DFT results

Calculations on VPt₂Pd₆ (space group Fmmm) with PBEsol yield a N(E) within ~0.4 eV of EF of 1.043 states/eV per atom.
With HSE03, we obtain for a freestanding sheet of HfTaSe₂Te₂ (space group Cm) (3-layer) (remark: doubtful) a work function φ of 4.51 eV.
Calculations on CrRuIrGa (space group F4̄3m) with BEEF-vdW (remark: not the ground state; doubtful: it includes the strain energy of another functional's geometry) yield an E_f of -0.26 eV per atom.
Calculations on P incorporated on the Te sublattice (PTe) in Sr₂OTe (space group P4/nmm) (1-in-8 replacement) with r2SCAN (remark: doubtful: differences from other cells or methods may come from unequal k-meshes, smearings or other settings) yield a highest spin magnetic moment among all atomic sites of 0.672 Bohr magnetons.
Calculations on YGa₅Al (space group P4/mmm) with r2SCAN yield a N(E) within ~0.4 eV of EF of 0.356 states/eV per atom.
With PBEsol, we obtain for the (100) surface of Pt₂CuGa (space group I4/mmm) (6.0 Å slab) a N(E) within ~0.2 eV of EF of 0.409 states/eV per atom.
With PBEsol, we obtain for NH4At (space group P-43m) a hole effective mass (harmonic mean over directions) of 0.705 m₀, a Voigt–Reuss–Hill shear modulus of 8.96 GPa, a modulus of elasticity (Hill average) of 22.78 GPa, an elastic modulus C11 of 31.94 GPa and an elastic modulus C12 of 8.98 GPa.
With r2SCAN, we obtain for the (0001) surface of Zr3NO (space group R-3) (5.2 Å film) a work function φ of 4.39 eV.
With HSE06, we obtain for stannite-type Cu₂ZnGeTe₄ (remark: doubtful) a theoretical width of the largest electronic gap close to EF of 0.560 eV.
Calculations on S incorporated on the Cl sublattice (S_{Cl}) in VH₄O₂Cl₂ (space group C2/m) (1-in-10 replacement) with PBEsol (remark: not the ground state) yield an energy of substitution of 0.45 eV.
With r2SCAN+rVV10+SOC, we obtain for the (100) surface of Y₃PSb₂ (space group I4/mmm) (4.2 Å slab) (remark: doubtful: it includes the strain energy of another functional's geometry) a γ_surf of 1.11 J/m2.
With PBEsol, we obtain for the (100) surface of Zr₅NO₂ (space group C2/c) (10.1 Å slab) a work function φ of 3.17 eV.
With HSE03, we obtain for the (100) surface of La₅SnTe₄ (space group I4/m) (10.2 Å slab) (remark: doubtful) a N(E) within ~0.2 eV of EF of 0.427 states/eV per atom.
With HSE06, we obtain for the (101) surface of V₄Ru₄Ni₅ (space group I4/m) (10.4 Å slab) a theoretical bandgap energy of 0.00 eV.
Calculations on the (100) surface of WCoNi₂ (space group I4/mmm) (3.5 Å slab) with PBEsol+DMFT yield a largest long-lived d-shell local moment in the paramagnetic state of 0.422 Bohr magnetons, a max. instantaneous d moment of 1.529 Bohr magnetons and a quasiparticle mass enhancement 1/Z of 1.525.
Calculations on a (0001) slab of FeCo₄ (t_film ≈ 8 Å, surface ∥ parent {111}_cubic) with WC yield a N(E) within ~0.2 eV of EF of 1.073 states/eV per atom, a spin polarisation of the electronic states near the Fermi level of -70.09 % and a highest spin magnetic moment among all atomic sites of 2.642 Bohr magnetons.
With PBEsol, we obtain for ordered ScAs₀.₃₇₅P₀.₁₂₅Sb₀.₅ (space group I4/mmm) an E_f of -1.14 eV per atom.
With MS-B86bl, we obtain for As incorporated on the Si sublattice (AsSi) (site 1 of 3) in Mn₁₁Si₅ (space group Pm3̄m) (1-in-10 replacement) a N(E) within ~0.4 eV of EF of 0.576 states/eV per atom, a spin polarisation of the electronic states near the Fermi level of -50.87 %, a total magnetic moment per cell of 20.98 Bohr magnetons and a highest spin magnetic moment among all atomic sites of 1.669 Bohr magnetons.
With WC, we obtain for the (0001) surface of Ca2Pd6Sn (space group P-3m1) (6.0 Å film) a theoretical bandgap energy of 0.00 eV.
Calculations on ordered Cd₀.₂Hg₀.₂Zn₀.₆Te (space group R3m) with PBEsol yield a hole effective mass (harmonic mean over directions) of 0.112 m₀, a Voigt–Reuss–Hill shear modulus of 18.75 GPa, a modulus of elasticity (Hill average) of 49.51 GPa, an elastic modulus C11 of 73.45 GPa and an elastic modulus C12 of 31.71 GPa.
Calculations on the (010) surface of SrTlO₂Br (space group P2₁/m) (8.7 Å slab) with HSE06 yield a theoretical min. direct gap of 3.512 eV.
Calculations on a sheet of HfVSe3Te (space group Cm) (1 layer) with rVV10 (remark: doubtful) yield a work function φ of 5.25 eV.
Calculations on a neutral Al vacancy in Y2PtAl (space group P4/mmm) (32-atom cell) with r2SCAN yield an average outward breathing displacement of the defect's nearest neighbours of -0.024 angstrom and a maximum host-atom displacement of 0.088 angstrom.
Calculations on As substituting for N in GaAlNSb (space group Cc) (1 in 8) with MACE-MPA-0+D3(BJ) (machine-learned potential) yield an energy of substitution of 0.68 eV.